At the scalar-relativistic r2SCAN level, an isolated pair of neutral Mg and La atoms (lowest electronic state found, the interaction energy over the bare nuclei's repulsion) (remark: not checked against measurements; r2SCAN's free La atom has a configuration that isn't the lowest in CCSD(T)) shows a V(r)/[Z₁Z₂e²/(4πε₀r)] at a separation of 2.6 Å of 1.44e-05 and a V(r)/[Z₁Z₂e²/(4πε₀r)] at a separation of 2.8 Å of -9.79e-05.
According to scalar-relativistic r2SCAN, an isolated neutral Ti–Sn atom pair (lowest state found, E_int/V_nn, with V_nn the nuclear repulsion energy) (remark: not checked against measurements) has a V(r)/[Z₁Z₂e²/(4πε₀r)] at a separation of 0.25 Å of 0.177, a V(r)/[Z₁Z₂e²/(4πε₀r)] at a separation of 0.3 Å of 0.138, a V(r)/[Z₁Z₂e²/(4πε₀r)] at a separation of 0.35 Å of 0.108, a V(r)/[Z₁Z₂e²/(4πε₀r)] at a separation of 0.4 Å of 0.0867, a V(r)/[Z₁Z₂e²/(4πε₀r)] at a separation of 0.45 Å of 0.0706 and a V(r)/[Z₁Z₂e²/(4πε₀r)] at a separation of 0.5 Å of 0.0584.
At the scalar-relativistic r2SCAN level, an isolated neutral Cu–Se atom pair (lowest state found, E_int/V_nn, with V_nn the nuclear repulsion energy) (remark: not checked against measurements) shows a V(r)/[Z₁Z₂e²/(4πε₀r)] at a separation of 0.6 Å of 0.0365, a V(r)/[Z₁Z₂e²/(4πε₀r)] at a separation of 0.7 Å of 0.0248, a V(r)/[Z₁Z₂e²/(4πε₀r)] at a separation of 0.8 Å of 0.0164, a V(r)/[Z₁Z₂e²/(4πε₀r)] at a separation of 0.9 Å of 0.0105, a V(r)/[Z₁Z₂e²/(4πε₀r)] at a separation of 1 Å of 0.00688 and a V(r)/[Z₁Z₂e²/(4πε₀r)] at a separation of 1.1 Å of 0.00458.
At the scalar-relativistic r2SCAN level, an isolated pair of neutral Ne and In atoms (lowest electronic state found, the interaction energy over the bare nuclei's repulsion) (remark: not checked against measurements) shows a V(r)/[Z₁Z₂e²/(4πε₀r)] at a separation of 1.1 Å of 0.00874, a V(r)/[Z₁Z₂e²/(4πε₀r)] at a separation of 1.2 Å of 0.00601, a V(r)/[Z₁Z₂e²/(4πε₀r)] at a separation of 1.3 Å of 0.00413, a V(r)/[Z₁Z₂e²/(4πε₀r)] at a separation of 1.4 Å of 0.00284, a V(r)/[Z₁Z₂e²/(4πε₀r)] at a separation of 1.5 Å of 0.00197 and a V(r)/[Z₁Z₂e²/(4πε₀r)] at a separation of 1.6 Å of 0.00138.
At the scalar-relativistic r2SCAN level, an isolated neutral Rh–Hg atom pair (lowest state found, E_int/V_nn, with V_nn the nuclear repulsion energy) (remark: not checked against measurements) shows a V(r)/[Z₁Z₂e²/(4πε₀r)] at a separation of 2.6 Å of -2.65e-05.
According to scalar-relativistic r2SCAN, an isolated neutral Mn–Mo atom pair (lowest state found, E_int/V_nn, with V_nn the nuclear repulsion energy) (remark: not checked against measurements) has a V(r)/[Z₁Z₂e²/(4πε₀r)] at a separation of 0.6 Å of 0.0381, a V(r)/[Z₁Z₂e²/(4πε₀r)] at a separation of 0.7 Å of 0.0244, a V(r)/[Z₁Z₂e²/(4πε₀r)] at a separation of 0.8 Å of 0.0153, a V(r)/[Z₁Z₂e²/(4πε₀r)] at a separation of 0.9 Å of 0.00979, a V(r)/[Z₁Z₂e²/(4πε₀r)] at a separation of 1 Å of 0.00629 and a V(r)/[Z₁Z₂e²/(4πε₀r)] at a separation of 1.1 Å of 0.00401.
At the scalar-relativistic r2SCAN level, an isolated neutral Se–Mo atom pair (lowest state found, E_int/V_nn, with V_nn the nuclear repulsion energy) (remark: not checked against measurements) shows a V(r)/[Z₁Z₂e²/(4πε₀r)] at a separation of 0.7 Å of 0.0228, a V(r)/[Z₁Z₂e²/(4πε₀r)] at a separation of 0.8 Å of 0.0161, a V(r)/[Z₁Z₂e²/(4πε₀r)] at a separation of 0.9 Å of 0.0116, a V(r)/[Z₁Z₂e²/(4πε₀r)] at a separation of 1 Å of 0.00830, a V(r)/[Z₁Z₂e²/(4πε₀r)] at a separation of 1.1 Å of 0.00591 and a V(r)/[Z₁Z₂e²/(4πε₀r)] at a separation of 1.2 Å of 0.00418.
According to scalar-relativistic r2SCAN, an isolated neutral H–Cl atom pair (lowest state found, E_int/V_nn, with V_nn the nuclear repulsion energy) (remark: not checked against measurements) has a V(r)/[Z₁Z₂e²/(4πε₀r)] at a separation of 0.6 Å of 0.0765, a V(r)/[Z₁Z₂e²/(4πε₀r)] at a separation of 0.7 Å of 0.0427, a V(r)/[Z₁Z₂e²/(4πε₀r)] at a separation of 0.8 Å of 0.0185, a V(r)/[Z₁Z₂e²/(4πε₀r)] at a separation of 0.9 Å of 0.00156, a V(r)/[Z₁Z₂e²/(4πε₀r)] at a separation of 1 Å of -0.00995 and a V(r)/[Z₁Z₂e²/(4πε₀r)] at a separation of 1.1 Å of -0.0174.
At the scalar-relativistic r2SCAN level, an isolated neutral Ar–Sn atom pair (lowest state found, E_int/V_nn, with V_nn the nuclear repulsion energy) (remark: not checked against measurements) shows a V(r)/[Z₁Z₂e²/(4πε₀r)] at a separation of 0.6 Å of 0.0444, a V(r)/[Z₁Z₂e²/(4πε₀r)] at a separation of 0.7 Å of 0.0307, a V(r)/[Z₁Z₂e²/(4πε₀r)] at a separation of 0.8 Å of 0.0215, a V(r)/[Z₁Z₂e²/(4πε₀r)] at a separation of 0.9 Å of 0.0156, a V(r)/[Z₁Z₂e²/(4πε₀r)] at a separation of 1 Å of 0.0116 and a V(r)/[Z₁Z₂e²/(4πε₀r)] at a separation of 1.1 Å of 0.00877.
According to scalar-relativistic r2SCAN, an isolated neutral Cr–Rh atom pair (lowest state found, E_int/V_nn, with V_nn the nuclear repulsion energy) (remark: not checked against measurements) has a V(r)/[Z₁Z₂e²/(4πε₀r)] at a separation of 0.6 Å of 0.0380, a V(r)/[Z₁Z₂e²/(4πε₀r)] at a separation of 0.7 Å of 0.0242, a V(r)/[Z₁Z₂e²/(4πε₀r)] at a separation of 0.8 Å of 0.0156, a V(r)/[Z₁Z₂e²/(4πε₀r)] at a separation of 0.9 Å of 0.0102, a V(r)/[Z₁Z₂e²/(4πε₀r)] at a separation of 1 Å of 0.00676 and a V(r)/[Z₁Z₂e²/(4πε₀r)] at a separation of 1.1 Å of 0.00441.
According to scalar-relativistic r2SCAN, an isolated neutral Al–Ar atom pair (lowest state found, E_int/V_nn, with V_nn the nuclear repulsion energy) (remark: not checked against measurements) has a V(r)/[Z₁Z₂e²/(4πε₀r)] at a separation of 2.6 Å of 0.000233, a V(r)/[Z₁Z₂e²/(4πε₀r)] at a separation of 2.8 Å of 0.000127, a V(r)/[Z₁Z₂e²/(4πε₀r)] at a separation of 3 Å of 6.08e-05 and a V(r)/[Z₁Z₂e²/(4πε₀r)] at a separation of 3.25 Å of 1.47e-05.
According to scalar-relativistic r2SCAN, an isolated neutral P–Bi atom pair (lowest state found, E_int/V_nn, with V_nn the nuclear repulsion energy) (remark: not checked against measurements) has a V(r)/[Z₁Z₂e²/(4πε₀r)] at a separation of 0.3 Å of 0.124, a V(r)/[Z₁Z₂e²/(4πε₀r)] at a separation of 0.35 Å of 0.0976, a V(r)/[Z₁Z₂e²/(4πε₀r)] at a separation of 0.4 Å of 0.0780, a V(r)/[Z₁Z₂e²/(4πε₀r)] at a separation of 0.45 Å of 0.0627, a V(r)/[Z₁Z₂e²/(4πε₀r)] at a separation of 0.5 Å of 0.0510 and a V(r)/[Z₁Z₂e²/(4πε₀r)] at a separation of 0.6 Å of 0.0350.
At the scalar-relativistic r2SCAN level, an isolated neutral C–K atom pair (lowest state found, E_int/V_nn, with V_nn the nuclear repulsion energy) (remark: not checked against measurements) shows a V(r)/[Z₁Z₂e²/(4πε₀r)] at a separation of 1.4 Å of 0.00395, a V(r)/[Z₁Z₂e²/(4πε₀r)] at a separation of 1.5 Å of 0.00283, a V(r)/[Z₁Z₂e²/(4πε₀r)] at a separation of 1.6 Å of 0.00196, a V(r)/[Z₁Z₂e²/(4πε₀r)] at a separation of 1.8 Å of 0.000176, a V(r)/[Z₁Z₂e²/(4πε₀r)] at a separation of 2 Å of -0.00162 and a V(r)/[Z₁Z₂e²/(4πε₀r)] at a separation of 2.2 Å of -0.00279.
According to scalar-relativistic r2SCAN, an isolated neutral N–Os atom pair (lowest state found, E_int/V_nn, with V_nn the nuclear repulsion energy) (remark: not checked against measurements; lacks spin-orbit coupling, which matters here) has a V(r)/[Z₁Z₂e²/(4πε₀r)] at a separation of 0.8 Å of 0.0139, a V(r)/[Z₁Z₂e²/(4πε₀r)] at a separation of 0.9 Å of 0.00853, a V(r)/[Z₁Z₂e²/(4πε₀r)] at a separation of 1 Å of 0.00502, a V(r)/[Z₁Z₂e²/(4πε₀r)] at a separation of 1.1 Å of 0.00267, a V(r)/[Z₁Z₂e²/(4πε₀r)] at a separation of 1.2 Å of 0.00109 and a V(r)/[Z₁Z₂e²/(4πε₀r)] at a separation of 1.3 Å of 1.67e-05.
According to scalar-relativistic r2SCAN, an isolated pair of neutral Xe and Ta atoms (lowest electronic state found, the interaction energy over the bare nuclei's repulsion) (remark: not checked against measurements; lacks spin-orbit coupling, which matters here) has a V(r)/[Z₁Z₂e²/(4πε₀r)] at a separation of 2 Å of 0.000237, a V(r)/[Z₁Z₂e²/(4πε₀r)] at a separation of 2.2 Å of 0.000115, a V(r)/[Z₁Z₂e²/(4πε₀r)] at a separation of 2.4 Å of 5.23e-05, a V(r)/[Z₁Z₂e²/(4πε₀r)] at a separation of 2.6 Å of 2.3e-05, a V(r)/[Z₁Z₂e²/(4πε₀r)] at a separation of 2.8 Å of 1.12e-05 and a V(r)/[Z₁Z₂e²/(4πε₀r)] at a separation of 3 Å of 6.62e-06.
At the scalar-relativistic r2SCAN level, an isolated neutral P–I atom pair (lowest state found, E_int/V_nn, with V_nn the nuclear repulsion energy) (remark: not checked against measurements) shows a V(r)/[Z₁Z₂e²/(4πε₀r)] at a separation of 1.2 Å of 0.00713, a V(r)/[Z₁Z₂e²/(4πε₀r)] at a separation of 1.3 Å of 0.00523, a V(r)/[Z₁Z₂e²/(4πε₀r)] at a separation of 1.4 Å of 0.00371, a V(r)/[Z₁Z₂e²/(4πε₀r)] at a separation of 1.5 Å of 0.00252, a V(r)/[Z₁Z₂e²/(4πε₀r)] at a separation of 1.6 Å of 0.00161 and a V(r)/[Z₁Z₂e²/(4πε₀r)] at a separation of 1.8 Å of 0.000431.
According to scalar-relativistic r2SCAN, an isolated pair of neutral H and In atoms (lowest electronic state found, the interaction energy over the bare nuclei's repulsion) (remark: not checked against measurements) has a V(r)/[Z₁Z₂e²/(4πε₀r)] at a separation of 0.6 Å of 0.0548, a V(r)/[Z₁Z₂e²/(4πε₀r)] at a separation of 0.7 Å of 0.0384, a V(r)/[Z₁Z₂e²/(4πε₀r)] at a separation of 0.8 Å of 0.0272, a V(r)/[Z₁Z₂e²/(4πε₀r)] at a separation of 0.9 Å of 0.0186, a V(r)/[Z₁Z₂e²/(4πε₀r)] at a separation of 1 Å of 0.0121 and a V(r)/[Z₁Z₂e²/(4πε₀r)] at a separation of 1.1 Å of 0.00694.
According to scalar-relativistic r2SCAN, an isolated neutral Ga–W atom pair (lowest state found, E_int/V_nn, with V_nn the nuclear repulsion energy) (remark: not checked against measurements) has a V(r)/[Z₁Z₂e²/(4πε₀r)] at a separation of 0.35 Å of 0.0847, a V(r)/[Z₁Z₂e²/(4πε₀r)] at a separation of 0.4 Å of 0.0654, a V(r)/[Z₁Z₂e²/(4πε₀r)] at a separation of 0.45 Å of 0.0516, a V(r)/[Z₁Z₂e²/(4πε₀r)] at a separation of 0.5 Å of 0.0412, a V(r)/[Z₁Z₂e²/(4πε₀r)] at a separation of 0.6 Å of 0.0262 and a V(r)/[Z₁Z₂e²/(4πε₀r)] at a separation of 0.7 Å of 0.0167.
At the scalar-relativistic r2SCAN level, an isolated neutral Li–Tc atom pair (lowest state found, E_int/V_nn, with V_nn the nuclear repulsion energy) (remark: not checked against measurements) shows a V(r)/[Z₁Z₂e²/(4πε₀r)] at a separation of 0.35 Å of 0.150, a V(r)/[Z₁Z₂e²/(4πε₀r)] at a separation of 0.4 Å of 0.122, a V(r)/[Z₁Z₂e²/(4πε₀r)] at a separation of 0.45 Å of 0.0987 and a V(r)/[Z₁Z₂e²/(4πε₀r)] at a separation of 0.5 Å of 0.0805.
At the scalar-relativistic r2SCAN level, an isolated neutral Ar–V atom pair (lowest state found, E_int/V_nn, with V_nn the nuclear repulsion energy) (remark: not checked against measurements; r2SCAN's free V atom has a configuration that isn't the lowest in CCSD(T)) shows a V(r)/[Z₁Z₂e²/(4πε₀r)] at a separation of 0.8 Å of 0.0254, a V(r)/[Z₁Z₂e²/(4πε₀r)] at a separation of 0.9 Å of 0.0178, a V(r)/[Z₁Z₂e²/(4πε₀r)] at a separation of 1 Å of 0.0132, a V(r)/[Z₁Z₂e²/(4πε₀r)] at a separation of 1.1 Å of 0.00993, a V(r)/[Z₁Z₂e²/(4πε₀r)] at a separation of 1.2 Å of 0.00743 and a V(r)/[Z₁Z₂e²/(4πε₀r)] at a separation of 1.3 Å of 0.00554.
According to scalar-relativistic r2SCAN, an isolated pair of neutral Be and Cl atoms (lowest electronic state found, the interaction energy over the bare nuclei's repulsion) (remark: not checked against measurements) has a V(r)/[Z₁Z₂e²/(4πε₀r)] at a separation of 0.3 Å of 0.236, a V(r)/[Z₁Z₂e²/(4πε₀r)] at a separation of 0.35 Å of 0.193, a V(r)/[Z₁Z₂e²/(4πε₀r)] at a separation of 0.4 Å of 0.158, a V(r)/[Z₁Z₂e²/(4πε₀r)] at a separation of 0.45 Å of 0.131, a V(r)/[Z₁Z₂e²/(4πε₀r)] at a separation of 0.5 Å of 0.109 and a V(r)/[Z₁Z₂e²/(4πε₀r)] at a separation of 0.6 Å of 0.0791.
According to scalar-relativistic r2SCAN, an isolated neutral O–Nb atom pair (lowest state found, E_int/V_nn, with V_nn the nuclear repulsion energy) (remark: not checked against measurements) has a V(r)/[Z₁Z₂e²/(4πε₀r)] at a separation of 0.15 Å of 0.342, a V(r)/[Z₁Z₂e²/(4πε₀r)] at a separation of 0.2 Å of 0.268, a V(r)/[Z₁Z₂e²/(4πε₀r)] at a separation of 0.25 Å of 0.212, a V(r)/[Z₁Z₂e²/(4πε₀r)] at a separation of 0.3 Å of 0.167, a V(r)/[Z₁Z₂e²/(4πε₀r)] at a separation of 0.35 Å of 0.132 and a V(r)/[Z₁Z₂e²/(4πε₀r)] at a separation of 0.4 Å of 0.106.
According to scalar-relativistic r2SCAN, an isolated pair of neutral In and Te atoms (lowest electronic state found, the interaction energy over the bare nuclei's repulsion) (remark: not checked against measurements) has a V(r)/[Z₁Z₂e²/(4πε₀r)] at a separation of 1.4 Å of 0.00193, a V(r)/[Z₁Z₂e²/(4πε₀r)] at a separation of 1.5 Å of 0.00135, a V(r)/[Z₁Z₂e²/(4πε₀r)] at a separation of 1.6 Å of 0.000922, a V(r)/[Z₁Z₂e²/(4πε₀r)] at a separation of 1.8 Å of 0.000377, a V(r)/[Z₁Z₂e²/(4πε₀r)] at a separation of 2 Å of 7.53e-05 and a V(r)/[Z₁Z₂e²/(4πε₀r)] at a separation of 2.2 Å of -8.57e-05.
At the scalar-relativistic r2SCAN level, an isolated neutral He–Hf atom pair (lowest state found, E_int/V_nn, with V_nn the nuclear repulsion energy) (remark: not checked against measurements) shows a V(r)/[Z₁Z₂e²/(4πε₀r)] at a separation of 0.1 Å of 0.432, a V(r)/[Z₁Z₂e²/(4πε₀r)] at a separation of 0.125 Å of 0.370, a V(r)/[Z₁Z₂e²/(4πε₀r)] at a separation of 0.15 Å of 0.318, a V(r)/[Z₁Z₂e²/(4πε₀r)] at a separation of 0.2 Å of 0.236, a V(r)/[Z₁Z₂e²/(4πε₀r)] at a separation of 0.25 Å of 0.178 and a V(r)/[Z₁Z₂e²/(4πε₀r)] at a separation of 0.3 Å of 0.139.
According to scalar-relativistic r2SCAN, an isolated pair of neutral K and Pt atoms (lowest electronic state found, the interaction energy over the bare nuclei's repulsion) (remark: not checked against measurements) has a V(r)/[Z₁Z₂e²/(4πε₀r)] at a separation of 0.3 Å of 0.120, a V(r)/[Z₁Z₂e²/(4πε₀r)] at a separation of 0.35 Å of 0.0937, a V(r)/[Z₁Z₂e²/(4πε₀r)] at a separation of 0.4 Å of 0.0739, a V(r)/[Z₁Z₂e²/(4πε₀r)] at a separation of 0.45 Å of 0.0587, a V(r)/[Z₁Z₂e²/(4πε₀r)] at a separation of 0.5 Å of 0.0472 and a V(r)/[Z₁Z₂e²/(4πε₀r)] at a separation of 0.6 Å of 0.0316.
At the scalar-relativistic r2SCAN level, an isolated pair of neutral Cs and W atoms (lowest electronic state found, the interaction energy over the bare nuclei's repulsion) (remark: not checked against measurements) shows a V(r)/[Z₁Z₂e²/(4πε₀r)] at a separation of 0.4 Å of 0.0588, a V(r)/[Z₁Z₂e²/(4πε₀r)] at a separation of 0.45 Å of 0.0458, a V(r)/[Z₁Z₂e²/(4πε₀r)] at a separation of 0.5 Å of 0.0364, a V(r)/[Z₁Z₂e²/(4πε₀r)] at a separation of 0.6 Å of 0.0241, a V(r)/[Z₁Z₂e²/(4πε₀r)] at a separation of 0.7 Å of 0.0162 and a V(r)/[Z₁Z₂e²/(4πε₀r)] at a separation of 0.8 Å of 0.0110.
According to scalar-relativistic r2SCAN, an isolated neutral Zn–Y atom pair (lowest state found, E_int/V_nn, with V_nn the nuclear repulsion energy) (remark: not checked against measurements) has a V(r)/[Z₁Z₂e²/(4πε₀r)] at a separation of 2 Å of 0.000296, a V(r)/[Z₁Z₂e²/(4πε₀r)] at a separation of 2.2 Å of 0.000120, a V(r)/[Z₁Z₂e²/(4πε₀r)] at a separation of 2.4 Å of 2.35e-05, a V(r)/[Z₁Z₂e²/(4πε₀r)] at a separation of 2.6 Å of -2.07e-05 and a V(r)/[Z₁Z₂e²/(4πε₀r)] at a separation of 2.8 Å of -4.48e-05.
According to scalar-relativistic r2SCAN, an isolated neutral He–Be atom pair (lowest state found, E_int/V_nn, with V_nn the nuclear repulsion energy) (remark: not checked against measurements) has a V(r)/[Z₁Z₂e²/(4πε₀r)] at a separation of 2 Å of 0.00973, a V(r)/[Z₁Z₂e²/(4πε₀r)] at a separation of 2.2 Å of 0.00692, a V(r)/[Z₁Z₂e²/(4πε₀r)] at a separation of 2.4 Å of 0.00478, a V(r)/[Z₁Z₂e²/(4πε₀r)] at a separation of 2.6 Å of 0.00324, a V(r)/[Z₁Z₂e²/(4πε₀r)] at a separation of 2.8 Å of 0.00217 and a V(r)/[Z₁Z₂e²/(4πε₀r)] at a separation of 3 Å of 0.00145.
At the scalar-relativistic r2SCAN level, an isolated neutral N–Tl atom pair (lowest state found, E_int/V_nn, with V_nn the nuclear repulsion energy) (remark: not checked against measurements; lacks spin-orbit coupling, which matters here) shows a V(r)/[Z₁Z₂e²/(4πε₀r)] at a separation of 1.4 Å of 0.00135, a V(r)/[Z₁Z₂e²/(4πε₀r)] at a separation of 1.5 Å of 0.000764, a V(r)/[Z₁Z₂e²/(4πε₀r)] at a separation of 1.6 Å of 0.000392, a V(r)/[Z₁Z₂e²/(4πε₀r)] at a separation of 1.8 Å of -0.000109 and a V(r)/[Z₁Z₂e²/(4πε₀r)] at a separation of 2 Å of -0.000335.
At the scalar-relativistic r2SCAN level, an isolated neutral V–Ga atom pair (lowest state found, E_int/V_nn, with V_nn the nuclear repulsion energy) (remark: not checked against measurements) shows a V(r)/[Z₁Z₂e²/(4πε₀r)] at a separation of 0.25 Å of 0.188, a V(r)/[Z₁Z₂e²/(4πε₀r)] at a separation of 0.3 Å of 0.146, a V(r)/[Z₁Z₂e²/(4πε₀r)] at a separation of 0.35 Å of 0.117, a V(r)/[Z₁Z₂e²/(4πε₀r)] at a separation of 0.4 Å of 0.0952, a V(r)/[Z₁Z₂e²/(4πε₀r)] at a separation of 0.45 Å of 0.0745 and a V(r)/[Z₁Z₂e²/(4πε₀r)] at a separation of 0.5 Å of 0.0584.
At the scalar-relativistic r2SCAN level, an isolated neutral Al–Ir atom pair (lowest state found, E_int/V_nn, with V_nn the nuclear repulsion energy) (remark: not checked against measurements) shows a V(r)/[Z₁Z₂e²/(4πε₀r)] at a separation of 0.25 Å of 0.163, a V(r)/[Z₁Z₂e²/(4πε₀r)] at a separation of 0.3 Å of 0.125, a V(r)/[Z₁Z₂e²/(4πε₀r)] at a separation of 0.35 Å of 0.0977, a V(r)/[Z₁Z₂e²/(4πε₀r)] at a separation of 0.4 Å of 0.0779, a V(r)/[Z₁Z₂e²/(4πε₀r)] at a separation of 0.45 Å of 0.0624 and a V(r)/[Z₁Z₂e²/(4πε₀r)] at a separation of 0.5 Å of 0.0501.
At the scalar-relativistic r2SCAN level, an isolated neutral Na–Os atom pair (lowest state found, E_int/V_nn, with V_nn the nuclear repulsion energy) (remark: not checked against measurements; lacks spin-orbit coupling, which matters here) shows a V(r)/[Z₁Z₂e²/(4πε₀r)] at a separation of 0.9 Å of 0.0113, a V(r)/[Z₁Z₂e²/(4πε₀r)] at a separation of 1 Å of 0.00804, a V(r)/[Z₁Z₂e²/(4πε₀r)] at a separation of 1.1 Å of 0.00566, a V(r)/[Z₁Z₂e²/(4πε₀r)] at a separation of 1.2 Å of 0.00398, a V(r)/[Z₁Z₂e²/(4πε₀r)] at a separation of 1.3 Å of 0.00277 and a V(r)/[Z₁Z₂e²/(4πε₀r)] at a separation of 1.4 Å of 0.00193.